r²SCAN gives GaAu4Sb [P-1] a C24 of -24.0 GPa, a C25 of 5.3 GPa, a C26 of 11.8 GPa, a C34 of -20.3 GPa, a C35 of 20.4 GPa and a C36 of 8.4 GPa.
r2SCAN+rVV10 gives monoclinic NbTe2 [C2/m] a C11 of 51.8 GPa, a C12 of 27.1 GPa, a C13 of 22.0 GPa, a C22 of 101 GPa, a C23 of 23.8 GPa and a C33 of 107 GPa.
r2SCAN+U predicts that ZrMn2Sr3O9 [P-3m1] has a C11 of 332 GPa, a C12 of 101 GPa, a C13 of 105 GPa, a C33 of 307 GPa, a C44 of 121 GPa and a C14 of -5.5 GPa.
r²SCAN gives LaMoAsO [P4/nmm] a C11 of 168 GPa, a C12 of 126 GPa, a C13 of 65.9 GPa, a C33 of 141 GPa, a C44 of 47.0 GPa and a C66 of 71.4 GPa.
r2SCAN+U predicts that NiVB2O6 [P-1] has a C44 of 77.3 GPa, a C55 of 82.3 GPa, a C66 of 99.1 GPa, a C14 of -32.4 GPa, a C15 of 3.2 GPa and a C16 of -20.1 GPa.
r²SCAN predicts that Ba2Mg12In7 [P-3] (remark: elastically unstable) has a C11 of 47.6 GPa, a C12 of 43.5 GPa, a C13 of 23.4 GPa, a C33 of 65.2 GPa, a C44 of 13.5 GPa and a C14 of -13.1 GPa.
r2SCAN+rVV10 predicts that Ga3PTe3 [Cm] has a C11 of 105 GPa, a C12 of 14.1 GPa, a C13 of 25.1 GPa, a C22 of 100 GPa, a C23 of 27.2 GPa and a C33 of 84.1 GPa.
r²SCAN gives Gd2Si4CN6 [P2_1/c] a C46 of -0.2 GPa.
r²SCAN predicts that AlSO5H [C2/c] has a C46 of 5.5 GPa.
r²SCAN predicts that ZnCd5O6 [C2/m] has a C44 of 52.8 GPa, a C55 of 54.7 GPa, a C66 of 54.3 GPa, a C15 of 0.9 GPa, a C25 of -3.9 GPa and a C35 of -2.8 GPa.
r²SCAN predicts that Ni2YLa [Amm2] has a C11 of 93.9 GPa, a C12 of 55.5 GPa, a C13 of 67.2 GPa, a C22 of 87.4 GPa, a C23 of 51.7 GPa and a C33 of 78.9 GPa.
r²SCAN predicts that AuRhMg2 [P4/mmm] has a C11 of 152 GPa, a C12 of 102 GPa, a C13 of 76.2 GPa, a C33 of 192 GPa, a C44 of 67.0 GPa and a C66 of 78.8 GPa.
r²SCAN gives Nb5Si3N [P63/mcm] a C11 of 416 GPa, a C12 of 137 GPa, a C13 of 130 GPa, a C33 of 338 GPa and a C44 of 125 GPa.
r²SCAN gives GaBa8Ge2 [C2/m] a C44 of 11.7 GPa, a C55 of 8.3 GPa, a C66 of 14.0 GPa, a C15 of -2.1 GPa, a C25 of -2.3 GPa and a C35 of -0.3 GPa.
r2SCAN+U gives MnBaB2O5 [P2_1/c] a C44 of 35.0 GPa, a C55 of 30.9 GPa, a C66 of 43.3 GPa, a C15 of 6.6 GPa, a C25 of 3.2 GPa and a C35 of 21.0 GPa.
r²SCAN gives La3Cu2In3 [C2/m] a C46 of 4.3 GPa.